monoclinic Ga$_2$SeTe$_2$ (space group Cc, No. 9) (biaxially strained by -1% in the (010) plane) was studied in MACE-MPA-0 (machine-learned potential), where its strain energy equals 0.995 meV per atom and its mean in-plane stress σ$_∥$ (positive = tensile) equals -0.525 GPa. tetragonal HgAg$_2$GeTe$_4$ (space group I-4, No. 82) (biaxially strained by -1.5% in the (001) plane) was studied in MACE-MPA-0 (machine-learned potential), where its strain energy equals 1.407 meV per atom and its mean in-plane stress σ$_∥$ (positive = tensile) equals -0.440 GPa. Within PET-OMAD-S (machine-learned potential), rhombohedral SnGe$_2$C (space group R3m, No. 160) ((0001)-plane biaxial strain: +2%, cell clamped out of plane) is found to have a strain energy of 9.984 meV per atom and a mean in-plane stress σ$_∥$ (positive = tensile) of 4.006 GPa. Within DFT (r2SCAN), rock-salt PbSe (space group Fm-3m) (-3.6% uniaxial strain along [111], other dimensions held) is found to have a strain energy of 9.282 meV per atom and a σ$_{uniaxial}$ (tensile > 0) of -2.839 GPa. Within r2SCAN+rVV10, rhombohedral Sc$_4$Ba$_3$O$_9$ (space group R-3, No. 148) (biaxially strained by +3% in the (11-20) plane) is found to have a strain energy of 21.57 meV per atom and a mean in-plane stress σ$_∥$ (positive = tensile) of 7.717 GPa. tetragonal GeSi$_3$ (space group P-4m2, No. 115) (biaxially strained by +0.75% in the (001) plane) was studied in optPBE-vdW, where its strain energy equals 1.104 meV per atom and its mean in-plane stress σ$_∥$ (positive = tensile) equals 1.131 GPa. Within DFT (r2SCAN), B3 BeTe ((110)-plane biaxial strain: +2.4%, cell clamped out of plane) is found to have a strain energy of 11.61 meV per atom and a mean in-plane stress σ$_∥$ (positive = tensile) of 3.268 GPa. Within r2SCAN+SOC, rhombohedral TlLi$_2$AsI$_6$ (space group R-3, No. 148) (+1% [0001] uniaxial strain) is found to have a strain energy of 0.143 meV per atom and a σ$_{uniaxial}$ (tensile > 0) of 0.121 GPa. HfS3 (space group P21/m) (+5.4% shear strain between [100] and [010]) was studied in r2SCAN+D3(BJ), where its strain energy equals 7.019 meV per atom and its τ$_{shear}$ equals 2.048 GPa. tetragonal Mg$_5$SSe$_4$ (space group I4/mmm, No. 139) (biaxially strained by -1.5% in the (001) plane) was studied in BEEF-vdW, where its strain energy equals 4.022 meV per atom and its mean in-plane stress σ$_∥$ (positive = tensile) equals -2.158 GPa. Within BEEF-vdW, In3GaAs4 (space group P-4m2) (+1.5% biaxial strain in the (110) plane, other dimensions held) is found to have a strain energy of 3.956 meV per atom and a mean in-plane stress σ$_∥$ (positive = tensile) of 1.476 GPa. Within DFT (r2SCAN), Ge3Si11 (space group R3m) (+2.4% uniaxial strain along [1-100], other dimensions held) is found to have a strain energy of 6.782 meV per atom and a σ$_{uniaxial}$ (tensile > 0) of 4.310 GPa. CuGa2AsS2 (space group I-4m2) (+1% uniaxial strain along [100]) was studied in DFT (r2SCAN), where its strain energy equals 0.652 meV per atom and its σ$_{uniaxial}$ (tensile > 0) equals 1.085 GPa. rhombohedral RbBrF$_2$ (space group R-3m, No. 166) (biaxially strained by -1.5% in the (0001) plane) was studied in r2SCAN+D3(BJ), where its strain energy equals 0.654 meV per atom and its mean in-plane stress σ$_∥$ (positive = tensile) equals -0.261 GPa. fcc Pd (+3.6% uniaxial deformation along [110], cell otherwise fixed) was studied in EAM (force field), where its strain energy equals 14.21 meV per atom and its σ$_{uniaxial}$ (tensile > 0) equals 8.136 GPa. Cu2SiS3 (space group Cmc21) (+0.75% biaxial strain in the (010) plane) was studied in DFT (r2SCAN), where its strain energy equals 0.992 meV per atom and its mean in-plane stress σ$_∥$ (positive = tensile) equals 1.207 GPa.